## Sc8SiTe4Se3 (R-3m)
r2SCAN results
total DOS at the Fermi energy calculated with SOC: 0.51 per eV per atom

## Sr2NiAgSn4 (Amm2)
r2SCAN results
total DOS at the Fermi energy calculated with SOC: 0.40 per eV per atom

## HfCrSi2 (Pbam)
r2SCAN results
total DOS at the Fermi energy calculated with SOC: 0.42 per eV per atom
binding energy per atom relative to free atoms (SOC included): 5.24 eV per atom

## Sc3Ti2TaN6 (C2/m)
r2SCAN results
total DOS at the Fermi energy calculated with SOC: 0.33 per eV per atom
binding energy per atom relative to free atoms (SOC included): 6.76 eV per atom

## Ac4AuO7 (C2/m)
r2SCAN results
total DOS at the Fermi energy calculated with SOC: 0.04 per eV per atom

## La2Pd4Sn3Si (P-4m2)
r2SCAN results
total DOS at the Fermi energy calculated with SOC: 0.54 per eV per atom

## ScTiPdPt (F-43m)
r2SCAN results
total DOS at the Fermi energy calculated with SOC: 1.02 per eV per atom

## Mg8Sn2Bi (C2/m)
r2SCAN results
total DOS at the Fermi energy calculated with SOC: 0.29 per eV per atom